First-principles data

## Mg2ScWS3O3 in P1
DFT (r2SCAN) results
density of electronic states g(E) within roughly 0.4 eV on either side of the Fermi level: 0.240 states/eV per atom
largest normal-mode wavenumber at the simulation cell's Brillouin-zone center: 906.6 cm⁻¹
alloy formation enthalpy from the R3 parent compounds Mg2ScWO6 and Mg2ScWS6: 82.92 meV per atom

## B2 MgAg in Pm-3m
r2SCAN-L results
density of electronic states g(E) within roughly 0.4 eV on either side of the Fermi level: 0.300 states/eV per atom

## BaMgCdGe2 in F222
BEEF-vdW results
density of electronic states g(E) within roughly 0.4 eV on either side of the Fermi level: 0.373 states/eV per atom
alloy formation enthalpy from the I4/mmm parent compounds BaMg2Ge2 and BaCd2Ge2: -4.897 meV per atom

## Fe6AlGaSi4 in I4/mmm
LDA (VWN) results
density of electronic states g(E) within roughly 0.4 eV on either side of the Fermi level: 0.634 states/eV per atom

## Hf2ZrGa3Al6 in Fmmm, (001) plane strained biaxially by +0.8%
DFT (PBEsol) results
density of electronic states g(E) within roughly 0.4 eV on either side of the Fermi level: 0.313 states/eV per atom
strain energy: 2.007 meV per atom
mean in-plane stress σ∥ (positive = tensile): 2.286 GPa

## Ta4HfNb3C4 in P1
DFT (PBEsol) results
density of electronic states g(E) within roughly 0.4 eV on either side of the Fermi level: 0.482 states/eV per atom
shear modulus (VRH average): 84.93 GPa
Young's modulus (Voigt–Reuss–Hill average): 227.8 GPa
largest normal-mode wavenumber at the simulation cell's Brillouin-zone center: 670.2 cm⁻¹
alloy formation enthalpy from the C2/m parent compounds TaNbC and TaHfC: 0.759 meV per atom
polycrystalline Poisson's ratio ν (Hill average): 0.341

## Sr4Sc4In3Ga in I4mm, +1% strain applied along the [110] axis
optB88-vdW results
density of electronic states g(E) within roughly 0.4 eV on either side of the Fermi level: 0.740 states/eV per atom

## Ni8Al3B in P422
hybrid DFT (HSE06) results
density of electronic states g(E) within roughly 0.4 eV on either side of the Fermi level: 0.370 states/eV per atom
shear modulus (VRH average): 45.73 GPa
Young's modulus (Voigt–Reuss–Hill average): 125.4 GPa
second-order elastic constant C11: 243.7 GPa
second-order elastic constant C12: 180.1 GPa
second-order elastic constant C13: 104.7 GPa